At the hybrid DFT (HSE06) level, the (110) surface of BaPt2As (I-42d) (7.3 Å film) (remark: doubtful: it includes the strain energy of another functional's geometry) shows a surface energy of 0.81 J m-2.
At the GAM level, a niobium-for-aluminum substitution (6-fold site) in theta-Al₂O₃ (1/12 substitution) shows a net spin magnetic moment per cell of 2 μ_B.
At the MACE-MPA-0+D3(BJ) (machine-learned potential) level, BaSrSnS4 (P21/m) shows a volume of 27.8 Å³/atom.
At the DFT (r2SCAN) level, a carbon-for-oxygen substitution in γ-Mg₂GeO₄ (1/32 substitution) shows a ΔE_sub of 7.91 eV.
At the DFT (PBEsol) level, a (100) slab of CoIr₃Ru (C2/m) (d_slab = 9.7 Å) shows a surface energy of 3.17 J m-2.
According to DFT (r2SCAN), an oxygen-for-nitrogen substitution (site 1 of 2) in MoNb₄HfN₆ (R3) (1/24 substitution) has a density of states N(E) averaged over approximately E_F ± 0.4 eV of 0.158 states/eV per atom.
According to DFT (LDA), a (100) slab of CdNa₂GeO₄ (I4̄) (d_slab = 12.8 Å) (remark: doubtful: it includes the strain energy of another functional's geometry) has a surface energy of 1.04 J m-2.
According to hybrid DFT (HSE06), a (112̄0) slab of ZnCdMgSe₃ (P3m1) (d_slab = 8.3 Å) has a CBM depth below vacuum of 3.63 eV.
According to r2SCAN+D3(BJ), neutral fluorine in an interstitial position in GaNaGeO₄ (I4̄) (35-atom supercell) has a net spin magnetic moment per cell of 1 μ_B and a max. atomic spin moment m_s of 0.627 μ_B.
At the DFT (r2SCAN) level, a (001) slab of Al₈Rh (I4/mmm) (d_slab = 7.9 Å) (remark: doubtful) shows a density of states N(E) averaged over approximately E_F ± 0.2 eV of 0.349 states/eV per atom.
At the rMS-RPBEl level, an oxygen-for-hydrogen substitution (1-fold site) in Rh₃Ca₄H₁₂ (Im3̄m) (1/24 substitution) (remark: doubtful: it includes the strain energy of another functional's geometry) shows a ΔE_sub of -3.34 eV.
At the DFT (r2SCAN) level, a (001) slab of Ag₂SeO₄ (Fddd) (d_slab = 9.4 Å) shows an E_vac − E_VBM of 6.58 eV.